Calculations on Zn3Sb2 in P-3m1, #164 with LDA yield a density of states within about 0.2 eV of the Fermi energy of 0.304 states/eV per atom.